{"compound": "Sc6GeTe5", "space_group": "C2/m", "system": "neutral Te vacancy", "method": "r2SCAN", "change of the net moment by a vacancy [μB]": 0.00}
{"compound": "ErPt2Si2", "space_group": "P4/nmm, tetragonal", "system": "V_{Pt}^{0}", "method": "r2SCAN", "remark": "4f moments left out", "change of the net moment by a vacancy [μB]": 0.00}